ωB97X-D3(BJ) predicts that the gas-phase silylation MgCp2 + SiH4 → Mg(SiH3)Cp + CpH has a Mg-Si distance (new bond, first product) of 2.54 Å, a Mayer bond order of the new Mg-Si bond in the first product of 0.88, a charge on Mg in the first product from Hirshfeld population analysis of 0.46 e, a H–C internuclear separation for the new bond in the second-listed product of 1.11 Å and a Mayer bond order of the new H-C bond in the second product of 0.92.